Simulation summary

At the DFT-LDA level, the titanium-containing Σ = 5 (001) twist boundary in face-centred cubic Cu (sitting substitutionally on Cu positions, solute excess counted as 1.56 solute atoms per nm²) (remark: the functionals differ on the solute's moment) shows a magnetic moment of the Ti solute of 0.00 Bohr magnetons.